First-principles data

Calculations on Cs$_2$HgTe [Fm$\bar{3}$m, No. 225] with PBE+D3(BJ) yield a frequency of the lowest Γ-point optical mode (negative values denote imaginary frequencies) of 33.54 1/cm, a mean clamped-ion dielectric constant of 6.265, an isotropically averaged refractive index n(λ → ∞) of 2.503 and a signed birefringence (n$_ε$ − n$_ω$) of 0.000.
With PET-OMat-S (machine-learned potential), we obtain for anatase TiO2 [I41/amd] (+2% biaxial strain in the (001) plane, other dimensions held) a frequency of the lowest Γ-point optical mode (negative values denote imaginary frequencies) of -54.61 1/cm.
Calculations on AlNbO$_4$ [Cmmm, No. 65] with GGA-PBE yield a frequency of the lowest Γ-point optical mode (negative values denote imaginary frequencies) of -85.51 1/cm.
Calculations on IMgScTe$_2$ [I$\bar{4}$m2, No. 119] with PET-MAD-S 1.6+D3(BJ) (machine-learned potential) yield a frequency of the lowest Γ-point optical mode (negative values denote imaginary frequencies) of -60.05 1/cm.
Calculations on SnGeS2Se2 [Pm] with PET-OMAD-S+D3(BJ) (machine-learned potential) yield a frequency of the lowest Γ-point optical mode (negative values denote imaginary frequencies) of 79.83 1/cm.
With GGA-PBE, we obtain for LaNbC2 [P4/mmm] (on the lattice of ScNbC2) a frequency of the lowest Γ-point optical mode (negative values denote imaginary frequencies) of -369.8 1/cm.
Calculations on GeO$_7$Sc$_2$Si [Cm, No. 8] with MACE-MPA-0 (machine-learned potential) yield a frequency of the lowest Γ-point optical mode (negative values denote imaginary frequencies) of 91.61 1/cm.
With PET-OMAD-S (machine-learned potential), we obtain for AlO$_4$ScZn [R3m, No. 160] a frequency of the lowest Γ-point optical mode (negative values denote imaginary frequencies) of 104.7 1/cm.
With PET-OMat-S (machine-learned potential), we obtain for TaMnAl10 [P312] a frequency of the lowest Γ-point optical mode (negative values denote imaginary frequencies) of 123.2 1/cm.
Calculations on CdCu$_2$S$_4$Ti [I$\bar{4}$2m, No. 121] ((110)-plane biaxial strain: -2.25%) with r²SCAN yield a frequency of the lowest Γ-point optical mode (negative values denote imaginary frequencies) of 57.31 1/cm.
Calculations on B$_2$GaN$_2$P [Cm, No. 8] with rVV10 yield a frequency of the lowest Γ-point optical mode (negative values denote imaginary frequencies) of -85.56 1/cm.
Calculations on ordered Mg$_{0.2}$Zn$_{0.8}$S [R3m, No. 160] ((0001)-plane biaxial strain: +3%, cell clamped out of plane) with r²SCAN yield a frequency of the lowest Γ-point optical mode (negative values denote imaginary frequencies) of 46.97 1/cm, a mean clamped-ion dielectric constant of 5.060 and an isotropically averaged refractive index n(λ → ∞) of 2.249.
Calculations on FInO [Fddd, No. 70] (strained +2.25% in shear between [100] and [010]) with GGA-PBEsol yield a frequency of the lowest Γ-point optical mode (negative values denote imaginary frequencies) of -40.36 1/cm.
With GGA-PBEsol, we obtain for ordered Sc$_{0.375}$Al$_{0.625}$N [Pm, No. 6] a frequency of the lowest Γ-point optical mode (negative values denote imaginary frequencies) of 135.9 1/cm, a mean clamped-ion dielectric constant of 5.568 and an isotropically averaged refractive index n(λ → ∞) of 2.360.
With PET-OMat-S+D3(BJ) (machine-learned potential), we obtain for HfSe$_6$SnZr [P3m1, No. 156] a frequency of the lowest Γ-point optical mode (negative values denote imaginary frequencies) of 21.12 1/cm.
With PET-MAD-S 1.6 (machine-learned potential), we obtain for TaW3Si3Ge [Pmm2] a frequency of the lowest Γ-point optical mode (negative values denote imaginary frequencies) of 53.97 1/cm.
Calculations on GeSSe [P2/m, No. 10] with PBE+D3(BJ) yield a frequency of the lowest Γ-point optical mode (negative values denote imaginary frequencies) of 79.53 1/cm.
Calculations on D022 Al$_3$Mo with PET-OMat-S (machine-learned potential) yield a frequency of the lowest Γ-point optical mode (negative values denote imaginary frequencies) of 181.3 1/cm.
With SevenNet-0 (machine-learned potential), we obtain for As$_2$Ba$_2$O$_2$Zn$_3$ [I4/mmm, No. 139] (lattice parameters set to Sr$_2$Zn$_3$As$_2$O$_2$ values) a frequency of the lowest Γ-point optical mode (negative values denote imaginary frequencies) of 44.15 1/cm.
With MACE-MPA-0 (machine-learned potential), we obtain for CoCuPt [I4mm, No. 107] a frequency of the lowest Γ-point optical mode (negative values denote imaginary frequencies) of 119.0 1/cm.
Calculations on AlCNi$_3$ [Pm$\bar{3}$m, No. 221] with GGA-PBEsol yield a frequency of the lowest Γ-point optical mode (negative values denote imaginary frequencies) of 110.9 1/cm.
With GGA-PBEsol, we obtain for cubic O$_3$W ((001)-plane biaxial strain: -0.5%) (remark: doubtful) a frequency of the lowest Γ-point optical mode (negative values denote imaginary frequencies) of -313.2 1/cm.
With SevenNet-0 (machine-learned potential), we obtain for CoFePd$_2$ [Pmmm, No. 47] a frequency of the lowest Γ-point optical mode (negative values denote imaginary frequencies) of 53.01 1/cm.
Calculations on antifluorite Na2S [Fm-3m] (+0.8% biaxial strain in the (001) plane) with PET-OMat-S (machine-learned potential) yield a frequency of the lowest Γ-point optical mode (negative values denote imaginary frequencies) of 176.2 1/cm.
Calculations on cubic BaO$_3$Ti [Pm$\bar{3}$m, No. 221] ((001)-plane biaxial strain: -4.5%, cell clamped out of plane) with rigid-ion Morse (force field) yield a frequency of the lowest Γ-point optical mode (negative values denote imaginary frequencies) of 218.0 1/cm.
With GGA-PBEsol, we obtain for CaCl2-type CaBr2 [Pnnm] (+0.5% uniaxial strain along [010]) a frequency of the lowest Γ-point optical mode (negative values denote imaginary frequencies) of 36.86 1/cm, a mean clamped-ion dielectric constant of 3.314 and an isotropically averaged refractive index n(λ → ∞) of 1.820.
With GGA-PBE, we obtain for L21 AgAuZn$_2$ a frequency of the lowest Γ-point optical mode (negative values denote imaginary frequencies) of 89.09 1/cm.
Calculations on INNi$_3$Sn$_2$ [R3m, No. 160] with MACE-MPA-0 (machine-learned potential) yield a frequency of the lowest Γ-point optical mode (negative values denote imaginary frequencies) of 29.32 1/cm.
With AM05, we obtain for ordered Mg$_{0.25}$Cd$_{0.75}$Se$_{0.5}$Te$_{0.5}$ [P3m1, No. 156] a frequency of the lowest Γ-point optical mode (negative values denote imaginary frequencies) of 25.45 1/cm.
Calculations on Ca2AuInO4 [P4/mmm] with MACE-MPA-0 (machine-learned potential) yield a frequency of the lowest Γ-point optical mode (negative values denote imaginary frequencies) of -132.2 1/cm.
Calculations on CGe$_3$Si$_3$Zr [R3m, No. 160] with GFN1-xTB (tight binding) (remark: doubtful: it relaxed to a cell whose proportions differ from the given one's by over 8%) yield a frequency of the lowest Γ-point optical mode (negative values denote imaginary frequencies) of 32.86 1/cm.
With GGA-PBEsol, we obtain for anti-Ruddlesden-Popper Ca4Sb2O [I4/mmm] (on the lattice of Ca4Bi2O) a frequency of the lowest Γ-point optical mode (negative values denote imaginary frequencies) of 17.71 1/cm.